First-principles data

r2SCAN on HSE06 geometries run on hexagonal La2O3 (P-3m1), N on O's site next to N on O's site, charge +3, spin 1/2, on the O site with 4 La at a mean 2.39 Å and the O site with 4 La at a mean 2.39 Å, about Ci symmetry, nucleus: La with 6 O at 2.35 to 3.04 Å and 2 N at 2.58 to 2.61 Å, 2.58 Å from the atom with the most spin, mean of 2 alike (remark: the isotropic part lacks core polarization) finished: isotropic hyperfine constant a_iso of ¹³⁹La = -31.5 MHz, anisotropic HF constant b of ¹³⁹La (defined by A∥ = a + 2b) = 8.55 MHz